Computed values

monoclinic Cd6Te3S2Se (space group Cm) by DFT-LDA (remark: doubtful: it includes the strain energy of another functional's geometry) -> alloy formation enthalpy from the Cm parent compounds Cd6S5Se and Cd6Te5Se 15.34 meV per atom